Simulation summary

## a-SiO$_{2}$ with an OH site density of 4.1 sites/nm², reaction [CHO2]* + Hf(NMe2)4 → NMe2* + [CHO2]Hf(NMe2)3 (Hf(NMe2)4 = tetrakis(dimethylamido)hafnium) at a full inhibitor layer of HCOOH (bound by HCOOH + OH* → CHO2* + H2O; 4.1 per nm²), less one molecule per cell,, 1.45 nm² cell, gas at 10 Pa
transition-state theory on HSE06-D3(BJ)//r²SCAN+rVV10 results
remark: not checked against measurements; a higher saddle may lie on the way; one patch of a glass that a learned potential made; the slab has a lower form; with estimated vibrations
log k (base 10, k in s⁻¹) for the surface reaction from the adsorbed state at 250 °C: 2.6